{"compound": "Li₄ThGeN₄", "space_group": "P2₁/m", "method": "r²SCAN", "ΔEf [eV/atom]": -0.84}
{"compound": "Li₂FeVO₄", "space_group": "Imm2", "method": "HSE", "ΔEf [eV/atom]": -2.25}
{"compound": "ZrV2O7", "space_group": "P63/mmc", "method": "r2SCAN+U", "ΔEf [eV/atom]": -2.79}
{"compound": "Ba₂PtH₆", "space_group": "Cmce", "method": "r²SCAN", "ΔEf [eV/atom]": -0.60}
{"compound": "K₂CaXeO₆", "space_group": "Fm3̄m", "method": "GGA-PBE", "ΔEf [eV/atom]": -0.86}
{"compound": "MnMoBr₆", "space_group": "P312", "method": "r2SCAN+U+rVV10", "ΔEf [eV/atom]": -0.89}
{"compound": "matlockite-type SrIF", "method": "HSE", "ΔEf [eV/atom]": -3.02}
{"compound": "KPtSi₃", "space_group": "I4mm", "method": "r²SCAN", "ΔEf [eV/atom]": -0.27}
{"compound": "Fe₃V₃O₁₀", "space_group": "P1̄", "method": "r2SCAN+U", "ΔEf [eV/atom]": -2.10}
{"compound": "Fr₂Rb₂OBr₂", "space_group": "Pbam", "method": "r2SCAN+rVV10", "ΔEf [eV/atom]": -1.62}
{"compound": "CsCl-type TlI", "space_group": "Pm-3m", "method": "r2SCAN+rVV10", "ΔEf [eV/atom]": -0.71, "observed": "TlI (Cmcm): formation enthalpy = -29.6 kcal/mol (single crystal, 298 K)"}
{"compound": "Rb₂Mo₃As₃", "space_group": "P6̄m2", "method": "r2SCAN+rVV10", "ΔEf [eV/atom]": -0.41}
{"compound": "PbMnO4", "space_group": "I41md", "method": "r2SCAN+U", "ΔEf [eV/atom]": -1.35}
{"compound": "RbNa₂CuSe₂", "space_group": "I4/mmm", "method": "r2SCAN+rVV10", "ΔEf [eV/atom]": -0.98}
{"compound": "BaAu₃Ge", "space_group": "P4/nmm", "method": "r²SCAN", "ΔEf [eV/atom]": -0.58}
{"compound": "Nb₅Pt₆Sn₆", "space_group": "C222", "method": "GGA-PBE", "ΔEf [eV/atom]": -0.45}
{"compound": "Ba₂BeH₆", "space_group": "I4̄2m", "method": "r²SCAN", "ΔEf [eV/atom]": -0.44}
{"compound": "Li₂AgF₆", "space_group": "C2/m", "method": "r²SCAN", "ΔEf [eV/atom]": -1.96}
{"compound": "KCuHf(CN₂)₃", "space_group": "P6₃", "method": "r2SCANh", "ΔEf [eV/atom]": -0.46}
{"compound": "Sc₅Hf₅Ni₉", "space_group": "I4̄", "method": "r²SCAN", "ΔEf [eV/atom]": -0.38}
{"compound": "CaSn2F6", "space_group": "P42/m", "method": "GGA-PBE", "ΔEf [eV/atom]": -2.77}
{"compound": "NaZnSb", "space_group": "P6̄m2", "method": "HSEsol", "ΔEf [eV/atom]": -0.33}
{"compound": "UGaAl", "space_group": "P6/mmm", "method": "r²SCAN", "ΔEf [eV/atom]": -0.26}
{"compound": "Ag2ReI6", "space_group": "I4/mmm", "method": "r2SCAN+rVV10", "ΔEf [eV/atom]": 0.04}
{"compound": "NdMg₇", "space_group": "Fm3̄m", "method": "GGA-PBE", "ΔEf [eV/atom]": 0.04}
{"compound": "Ti₅P₃", "space_group": "P6₃/mcm", "method": "r²SCAN", "ΔEf [eV/atom]": -1.21}
{"compound": "PtGeTe", "space_group": "P2₁3", "method": "r²SCAN", "ΔEf [eV/atom]": -0.48}
{"compound": "Na2TlIn", "space_group": "F-43m", "method": "r²SCAN", "ΔEf [eV/atom]": -0.20}
{"compound": "ErIr₂In", "space_group": "Fm3̄m", "method": "r²SCAN", "ΔEf [eV/atom]": -0.64}
{"compound": "BiBeCl₅", "space_group": "C2/m", "method": "r2SCAN+rVV10", "ΔEf [eV/atom]": -1.37}
{"compound": "LuCuSe₂", "space_group": "P4̄n2", "method": "r2SCAN+D4", "ΔEf [eV/atom]": -1.29}
{"compound": "PbGe(AsO4)2", "space_group": "C2/m", "method": "r²SCAN", "ΔEf [eV/atom]": -1.48}